Pt on Si's site next to interstitial H in diamond cubic Si in Fd-3m (charge 0, spin 1/2, about Cs symmetry, nucleus: Si with 4 Si at 2.36 to 2.38 Å, 3.89 Å from the atom with the most spin, mean of 2 alike) was studied in PBEsol on HSE06 geometries, where its net spin on the atom (in its Voronoi cell) equals 0.020 electrons.